Calculated properties

- Ru(dmbd)(CO)3 adsorbed on Ru(0001) precovered with 7.5 H per nm², 1.59 nm² cell, dmbd: 2,3-dimethylbutadiene: RPBE//rev-vdW-DF2 (remark: the same calculation in rev-vdW-DF2 missed its lab check on clean surfaces; a ligand is bound by another atom than usual; an adsorbed state may be short-lived) weakening of adsorption relative to the clean surface (positive if weaker) 0.35 eV
- atomic H adsorbed on Mo(110) precovered with 1.1 PhEt per nm², 1.75 nm² cell, PhEt: ethylbenzene: optB88-vdW//rev-vdW-DF2 (remark: the same calculation in rev-vdW-DF2 missed its lab check on clean surfaces; the clean surface's cell may differ in width) weakening of adsorption relative to the clean surface (positive if weaker) 0.01 eV
- tmeda adsorbed on Co/Si-terminated CoSi(100) precovered with 15.4 Si per nm², 1.56 nm² cell, tmeda: tetramethylethylenediamine: RPBE//rev-vdW-DF2 (remark: the same calculation in rev-vdW-DF2 missed its lab check on clean surfaces; the surface itself rearranges; an adsorbed state may be short-lived; the layer is metastable; the clean surface's cell may differ in width) weakening of adsorption relative to the clean surface (positive if weaker) 0.46 eV
- Ni(acac)2 adsorbed on Ni/Si-terminated NiSi(111) precovered with 2.6 H per nm², 1.54 nm² cell, acac: acetylacetonate: optB88-vdW//rev-vdW-DF2 (remark: the same calculation in rev-vdW-DF2 missed its lab check on clean surfaces; it binds differently on the clean surface) weakening of adsorption relative to the clean surface (positive if weaker) 0.39 eV
- Co(CO)₃(NO) adsorbed on the Si-terminated CoSi₂(111) surface pre-covered by 2.7 Co nm⁻², surface cell area 1.12 nm²: RPBE//rev-vdW-DF2 (remark: the same calculation in rev-vdW-DF2 missed its lab check on clean surfaces; an adsorbed state may be short-lived; it may split as it lands; it binds differently on the clean surface) weakening of adsorption relative to the clean surface (positive if weaker) -0.87 eV
- O₂ on O-precovered Rh(211) (16.9 O/nm²), surface cell area 1.07 nm²: r2SCAN+rVV10//rev-vdW-DF2 (remark: the same calculation in rev-vdW-DF2 missed its lab check on clean surfaces; the surface itself rearranges; the energy of spin polarization is rev-vdW-DF2's; the layer rearranges into a higher form than its reference, and a lower one may exist; an adsorbed state may be short-lived; it may split as it lands; the layer has a lower arrangement that the search missed; may include a further rebuilding of the surface; the layer is metastable; the slab's lower magnetic state isn't used) weakening of adsorption relative to the clean surface (positive if weaker) -0.12 eV
- MoOCl₄ on Si-terminated tetragonal MoSi₂(112) with 7.3 preadsorbed H atoms per nm², surface cell area 1.24 nm²: r2SCAN+rVV10//rev-vdW-DF2 (remark: the same calculation in rev-vdW-DF2 missed its lab check on clean surfaces; the layer rearranges into a higher form than its reference, and a lower one may exist; the surface itself rearranges; it may split as it lands) weakening of adsorption relative to the clean surface (positive if weaker) 0.71 eV
- Al(CH₃)₃ adsorbed on the Al-terminated RuAl(100) surface pre-covered by 16.7 F nm⁻², surface cell area 1.07 nm²: RPBE//rev-vdW-DF2 (remark: the same calculation in rev-vdW-DF2 missed its lab check on clean surfaces; the surface itself rearranges; an adsorbed state may be short-lived; it binds differently on the clean surface) weakening of adsorption relative to the clean surface (positive if weaker) 0.74 eV
- atomic Cu adsorbed on Al-terminated θ-CuAl2(001) precovered with 2.7 Al per nm², surface cell area 1.46 nm²: rev-vdW-DF2 (remark: this method missed its lab check on clean surfaces; the surface itself rearranges) weakening of adsorption relative to the clean surface (positive if weaker) -0.58 eV
- Ni(EtCp)2 adsorbed on Al/Ni-terminated NiAl(110) precovered with 12.2 Al per nm², 1.64 nm² cell: RPBE//rev-vdW-DF2 (remark: the same calculation in rev-vdW-DF2 missed its lab check on clean surfaces; it binds differently on the clean surface) weakening of adsorption relative to the clean surface (positive if weaker) -0.27 eV
- Ir(acac)(CO)2 adsorbed on Ir(111) precovered with 11.2 Al per nm², 1.61 nm² cell, acac: acetylacetonate: optB88-vdW//rev-vdW-DF2 (remark: the same calculation in rev-vdW-DF2 missed its lab check on clean surfaces; the surface itself rearranges; a bond is so stretched that an adsorbate may be little more than its pieces; the layer rearranges into a higher form than its reference, and a lower one may exist; it may split as it lands; the search may have missed a lower arrangement of the layer; it binds differently on the clean surface) weakening of adsorption relative to the clean surface (positive if weaker) -1.11 eV
- atomic Si adsorbed on Si-terminated C54-TiSi2(111) precovered with 8.8 Si per nm², surface cell area 1.36 nm²: optB88-vdW//rev-vdW-DF2 (remark: the same calculation in rev-vdW-DF2 missed its lab check on clean surfaces; the surface itself rearranges) weakening of adsorption relative to the clean surface (positive if weaker) 0.43 eV